Simulation summary

Within r2SCAN ΔSCF on r2SCAN+rVV10 geometries, a surface Ru atom (bonded to 6 Al and 4 Ru, and to N of the adsorbate; 0.2 Å above the adsorbate-free surface's top heavy atom) beside intact adsorbed tBuNH2 on bare RuAl(110) (coverage 1.00 per nm²) (remark: its lab check passed, but had no case like this; its calibration, in a metal, may not carry over) is found to have a core-level Ru 3d5/2 binding energy (from the Fermi level, calibrated to one measured line) of 278.86 eV. Within r2SCAN ΔSCF on r2SCAN+rVV10 geometries, a surface Ru atom (bonded to 9 Ru, and to C of the adsorbate; 0.1 Å above the adsorbate-free surface's top heavy atom; one of 2 alike) beside intact adsorbed benzotriazole on pristine Ru(0001) (adsorbed at an areal density of 0.99/nm²) (remark: its lab check passed, but had no case like this) is found to have a core-level Ru 3d5/2 binding energy (from the Fermi level, calibrated to one measured line) of 279.57 eV, a core-level Ru 3d5/2 binding-energy shift (relative to the substrate's own line) of -0.42 eV, an initial-state part of the Ru 3d5/2 shift (relative to the substrate's own line) of -0.37 eV and a final-state (screening) part of the Ru 3d5/2 shift (relative to the substrate's own line) of -0.05 eV.